The Mg-Sc pair (Mg_Hf–Sc_Hf) in ordered Hf0.5Zr0.5O2 (Pc, #7) (polar orthorhombic phase, Hf and Zr in alternate (001) planes, charge -1, atom: Mg with 7 O at 1.98 to 2.39 Å, part of the defect) was studied in r²SCAN ΔSCF (remark: such values missed their lab check, which had only other elements; the frozen core may make Mg's shifts 10 to 20% too large), where its Mg 2p core-level shift with respect to Mg_Hf in the -2 charge state equals 0.00 eV, its initial-state Mg 2p binding-energy shift with respect to the Mg_Hf defect with charge -2 equals 0.04 eV and its final-state component of the Mg 2p CLS (vs. Mg_Hf with q = -2) equals -0.04 eV.
Within r²SCAN ΔSCF, Mg on Si's site next to vanadium (V, which isn't a vacancy) on Si's site in 4H-SiC (P63mc) (4H polytype, charge -1, on the Si site with 4 C at 1.88 to 1.89 Å and the Si site with 4 C at 1.89 to 1.90 Å, atom: Mg with 4 C at 2.07 to 2.14 Å, part of the defect) (remark: such values missed their lab check, which had only other elements; the frozen core may make Mg's shifts 10 to 20% too large) is found to have a Mg 2p core-level shift with respect to Mg_Si in the -2 charge state of 0.69 eV, an initial-state Mg 2p binding-energy shift with respect to the Mg_Si defect with charge -2 of 0.71 eV and a final-state component of the Mg 2p CLS (vs. Mg_Si with q = -2) of -0.02 eV.